Calculated properties

When the (101) surface of CaCu2Si2 (I4/mmm) is calculated with DFT-PBEsol, the surface energy γ is 1.36 J/m².

We ran DFT-r2SCAN on ScTa4C5 (I4/m) and found that its V/N is 11.2 Å^3/atom.

We ran DFT-HSE06 on CH2ClF (P21) and found that its calculated E_g^dir is 7.74 eV.

We ran DD-r²SCANH with spin-orbit coupling on Zn4TeS3 (P-43m) and found that its calculated bandgap is 2.58 eV.